First-principles data

Task: estimate the HSEsol+SOC result for the (001) surface of WIr2Al8 in Immm (11.0 Å film).
Answer: vacuum work function 4.91 eV

Q: What does DFT-HSE06 give for a (101)-oriented tetragonal Co<sub>2</sub>Pt<sub>3</sub>Cu surface in P4/mmm (7.8 Å thin film)?
A: The vacuum work function is 4.62 eV.

Q: What does optB88-vdW give for the (010) surface of Sc7Ge2Te2 in Imm2 (6.9 Å film)?
A: The vacuum work function is 4.01 eV.

Task: estimate the DFT-PBEsol result for the (100) surface of LaCoPO in P4/nmm (3.9 Å film).
Answer: vacuum work function 4.00 eV

Task: estimate the DFT-HSE06 result for a (110)-oriented tetragonal ordered RuGe<sub>0.2</sub>Si<sub>0.8</sub> surface in P4/mmm (8.3 Å thin film).
Answer: vacuum work function 4.87 eV

Q: What does r2SCAN+rVV10 give for a (10-10)-oriented hexagonal BaNi<sub>2</sub>Si surface in P6<sub>3</sub>/mmc (13.9 Å thin film)?
A: The vacuum work function is 2.99 eV.

Task: estimate the TM result for a (100)-oriented monoclinic PtPd<sub>6</sub>Ag<sub>2</sub> surface in C2/m (4.1 Å thin film).
Answer: vacuum work function 4.65 eV

Q: What does TASK give for a (101)-oriented tetragonal Co<sub>2</sub>ZnAl<sub>3</sub> surface in P4/mmm (5.5 Å thin film) (remark: doubtful)?
A: The vacuum work function is 3.85 eV.

Q: What does DFT-HSE06 give for a (100)-oriented tetragonal Sc<sub>2</sub>MoGa<sub>5</sub> surface in I4mm (15.3 Å thin film)?
A: The vacuum work function is 4.36 eV.

Task: estimate the HSE12s result for a (100)-oriented tetragonal Y<sub>4</sub>BiTe<sub>3</sub> surface in I4/mmm (6.1 Å thin film).
Answer: vacuum work function 3.35 eV

Task: estimate the DFT (LDA) result for the (010) surface of LaCo2Zn5 in Immm (10.8 Å film).
Answer: vacuum work function 4.23 eV

Q: What does DFT-r2SCAN give for a (10-11)-oriented rhombohedral IrRh<sub>2</sub>In<sub>4</sub> surface in R-3m (3.8 Å thin film)?
A: The vacuum work function is 3.80 eV.

Q: What does DFT-r2SCAN give for a (010)-oriented orthorhombic TaRh<sub>2</sub> surface in Cmmm (17.9 Å thin film)?
A: The vacuum work function is 4.79 eV.

Q: What does DFT (LDA) give for a (010)-oriented orthorhombic TiRu<sub>3</sub>Al<sub>2</sub> surface in Cmmm (6.3 Å thin film)?
A: The vacuum work function is 4.93 eV.

Task: estimate the DFT-r2SCAN result for a thin film exposing the (100) face of YRh<sub>2</sub>B<sub>2</sub>C (thickness ≈ 8 Å, Pd substituted for the outermost Rh).
Answer: vacuum work function 4.14 eV

Q: What does vdW-DF2 give for a (010)-oriented monoclinic Ta<sub>3</sub>WMo surface in C2/m (6.8 Å thin film)?
A: The vacuum work function is 4.93 eV.

Task: estimate the DFT-PBEsol result for a (11-20)-oriented rhombohedral Ir<sub>2</sub>PdNi surface in R-3m (6.7 Å thin film).
Answer: vacuum work function 4.95 eV

Task: estimate the DFT-HSE06 result for a (11-20)-oriented trigonal SrY<sub>2</sub>S<sub>3</sub> surface in P-3m1 (4.0 Å thin film).
Answer: vacuum work function 2.23 eV

Q: What does DFT-HSE06 give for a thin film exposing the (001) face of La<sub>5</sub>RuTe<sub>4</sub> (approximately 10 Å thick, indexed in the ordered unit cell, with Ir on the outermost Ru sites)?
A: The vacuum work function is 3.14 eV.

Task: estimate the DFT-PBEsol result for a thin film exposing the (100) face of Ag<sub>4</sub>Al<sub>3</sub> (parent-cubic {211} orientation, thickness of about 11 Å, with replacement of the outermost silver by mercury).
Answer: vacuum work function 4.55 eV

Task: estimate the vdW-DF-C09 result for a (100)-oriented tetragonal Sc<sub>4</sub>CNO<sub>2</sub> surface in I4/mmm (9.0 Å thin film).
Answer: vacuum work function 2.37 eV

Q: What does DFT-PBEsol give for a (11-20)-oriented hexagonal HfTaB<sub>4</sub> surface in P6/mmm (4.7 Å thin film)?
A: The vacuum work function is 4.78 eV.

Task: estimate the DFT-r2SCAN result for the (101) surface of PuTe2 in P4/nmm (7.8 Å film).
Answer: vacuum work function 4.92 eV

Task: estimate the DFT-r2SCAN result for a (10-10)-oriented trigonal Ti<sub>5</sub>Co<sub>7</sub> surface in P-3m1 (4.1 Å thin film) (remark: doubtful).
Answer: vacuum work function 4.08 eV

Task: estimate the DFT-PBEsol result for a (101)-oriented tetragonal CrPt surface in P4/mmm (6.5 Å thin film) (remark: not the ground state; doubtful).
Answer: vacuum work function 5.10 eV

Q: What does DFT-HSE06 give for a (100)-oriented tetragonal NbMoN surface in P4/nmm (6.1 Å thin film)?
A: The vacuum work function is 3.57 eV.

Task: estimate the DFT-r2SCAN result for a (001)-oriented tetragonal TaNb<sub>2</sub> surface in I4/mmm (14.8 Å thin film).
Answer: vacuum work function 3.61 eV

Task: estimate the WC result for the (11-20) surface of Zr4InC2S in P-6m2 (8.4 Å film).
Answer: vacuum work function 2.72 eV

Task: estimate the DFT-HSE06 result for a thin film exposing the (100) face of TiNiSi<sub>2</sub> (approximately 11 Å thick, indexed in the ordered unit cell, with Ta on the outermost Ti sites).
Answer: vacuum work function 4.61 eV

Q: What does r2SCAN+rVV10 give for a (110)-oriented full-Heusler HfNi<sub>2</sub>Sn surface in Fm-3m (8.8 Å thin film)?
A: The vacuum work function is 4.30 eV.

Q: What does DFT-HSE06 give for a (100)-oriented tetragonal FePd<sub>2</sub>Ni<sub>5</sub> surface in I4/mmm (9.1 Å thin film) (remark: doubtful)?
A: The vacuum work function is 4.45 eV.

Q: What does DFT-PBEsol give for a (0001)-oriented rhombohedral RhPt<sub>3</sub>Sb<sub>8</sub> surface in R-3 (11.1 Å thin film)?
A: The vacuum work function is 4.52 eV.